{"compound": "HfZrO₄", "space_group": "Pc, No. 7", "system": "complex of Hf-site Ta and Hf-site La, polar orthorhombic phase, Hf and Zr in alternate (001) planes, charge +1, spin 1/2, about C1 symmetry, nucleus: Zr with 7 O at 2.03 to 2.29 Å, 4.03 Å from the atom with the most spin", "method": "PBEsol on HSE06 geometries", "remark": "a lower, rearranged state exists; the isotropic part lacks core polarization", "⁹¹Zr dipolar hyperfine term T (A∥ = a_iso + 2T) [MHz]": -5.70}
{"compound": "baddeleyite (ZrO₂)", "system": "complex of Zr-site Ge and Zr-site Ga, charge 0, spin 1/2, about C1 symmetry, nucleus: Zr with 7 O at 2.07 to 2.24 Å, 3.89 Å from the atom with the most spin", "method": "HSE", "remark": "a lower, rearranged state exists; the isotropic part lacks core polarization", "⁹¹Zr dipolar hyperfine term T (A∥ = a_iso + 2T) [MHz]": -1.18}